Task: estimate the r2SCAN result for a two-dimensional structure of chromium germanium telluride.
Answer: theoretical band gap 0.54 eV

Q: What does MEAM (force field) give for MnFe2Co3 [Pmmm] (remark: without LO-TO splitting)?
A: The highest zone-center phonon is 282 cm-1.

Q: What does PBE give for Y2ScNb [Pmm2]?
A: The formation energy is 0.27 eV/atom.

Task: estimate the LDA result for PtNiTe2 [R3m].
Answer: volume 20.6 Å³/atom

Q: What does PET-OMat-S (machine-learned potential) give for MnFe2Ni3 [Pmma]?
A: The formation energy is -0.03 eV/atom.

Q: What does LDA+SOC give for WTaS3Se [P3m1] (remark: doubtful: it includes the strain energy of another functional's geometry)?
A: The formation energy is -0.97 eV/atom.

Task: estimate the PBE result for HfWGeSiO8 [P-1] (remark: doubtful: it includes the strain energy of another functional's geometry).
Answer: formation energy -2.28 eV/atom

Task: estimate the r2SCAN+D3(BJ) result for WMo2VSe8 [Pm].
Answer: mean distance from the Se site to its 3 nearest neighbours 2.542 Å

Q: What does rigid-ion Morse (force field) give for Mg3Zn4O7 [R3m] (R3m order with 43% unlike pairs)?
A: The energy relative to the R3m order with 29% unlike pairs is -0.106 meV/atom.

Task: estimate the PBE result for PdNi2 [Immm].
Answer: volume 12.5 Å³/atom

Q: What does PET-OMat-S (machine-learned potential) give for InAlN2 [Pmc21]?
A: The lowest optical phonon at the zone centre (negative if imaginary) is 95.75 cm⁻¹.

Task: estimate the PBE result for Au2In [P63/mmc].
Answer: density 14.29 g/cm³, mean distance to the nearest neighbour 2.834 Å, lattice constant a 4.859 Å, lattice constant c 5.782 Å and mean distance from the Au site to its first shell of neighbours 3.071 Å

Q: What does PBE give for Co3ZnN [Pm-3m] (spins alternating (111) planes)?
A: The volume is 10.3 Å³/atom.

Q: What does r2SCAN give for HfWN2 [P-6m2] (+4.5% shear strain between [0001] and [11-20])?
A: The density of states within about 0.2 eV of the Fermi level is 0.118 states/eV per atom, the energy relative to the unstrained cell is 13.34 meV/atom and the shear stress is 8.595 GPa.

Task: estimate the RPBE result for BiRuFe2O6 [R3] (at 5 GPa) (remark: not the ground state).
Answer: magnetic moment 0.68 μB/atom

Q: What does PBE give for MgZnGe2O6 [R3] (remark: doubtful: it includes the strain energy of another functional's geometry)?
A: The formation energy is -1.83 eV/atom.